Computed values

Q: What does B2GP-PLYP-D3(BJ)//ωB97X-D3(BJ) give for the Br-loss channel forming SiCl2⁻ in DEA to gaseous SiCl2Br (remark: not checked against measurements)?
A: The thermochemical threshold energy at 0 K is 1.00 eV.

Q: What does ωB97M-V//ωB97X-D3(BJ) give for the gas-phase dissociative electron attachment e⁻ + HfCpMe3 → HfMe3⁻ + Cp (remark: not checked against measurements)?
A: The thermochemical threshold energy at 0 K is 4.38 eV.

Task: estimate the ωB97M-V//ωB97X-D3(BJ) result for the process e⁻ + YCl2(NCO) → YCl2⁻ + NCO (DEA, gas phase) (remark: not checked against measurements).
Answer: thermochemical threshold energy at 0 K 3.74 eV

Q: What does CCSD(T)//ωB97X-D3(BJ) give for dissociative electron ionisation of isolated SiH(NH2)2 (products: SiH(NH2), NH2⁺, 2 e⁻) (remark: not checked against measurements)?
A: The thermochemical threshold energy at 0 K is 13.86 eV.